formula, symmetry, system, measured, functional, computed bandgap [eV]
monoclinic rubidium thallium indium telluride Rb2TlInTe2, "Pm, #6", -, -, DD-r²SCANH, 1.91
TaSe2, R-3m, -, "TaSe2 (2H, P63/mmc): band gap 0 eV (a metal, no gap)", HSE06+D3(BJ), 0.00
orthorhombic B5N2P2As, "Imm2, #44", -, -, HSE, 1.65
Ti2Co2NiAl, P2/m, -, -, HSE, 0.00
orthorhombic HfPtZn intermetallic, "Cmcm, #63", -, -, LDA, 0.00
orthorhombic Zr3Sn intermetallic, "Pmmn, #59", -, "Zr3Sn (A15, Pm-3n): band gap 0 eV (a metal, no gap)", HSEsol, 0.00
triclinic Na2In2SiGe3O12, "P1, #1", -, -, HISS+SOC, 5.70
ScRuRh2B, P4/mmm, -, -, HSE, 0.00
trigonal Zr3SSe5, "P3m1, #156", at 2 GPa, -, DD-RSH-CAM, 0.70
tetragonal Sc2HfCo3 intermetallic, "P4/mmm, #123", -, -, HSE, 0.00
tetragonal MgAl3 intermetallic, "I4/mmm, #139", on the lattice of VAl3, -, HSE, 0.00
trigonal chromium molybdenum vanadium nitride Cr2MoVN4, "P3m1, #156", +2.4% biaxial strain in the (0001) plane, -, HSE, 0.00
orthorhombic magnesium beryllium carbide MgBeC4, "Cmmm, #65", -, -, GLLB-SC, 3.67
SeTe2, P1, -0.5% biaxial strain in the (001) plane, -, HSE06+D3, 1.13
orthorhombic B4PAsSb2, "Pmm2, #25", at 6 GPa, -, mTASK, 0.32
tetragonal MgCu2SiS4, "I-42m, #121", "+2.25% biaxial strain in the (001) plane, other dimensions held", "unstrained MgCu2SiS4 (orthorhombic, Pmn21): band gap 3.2 eV", HSE, 2.75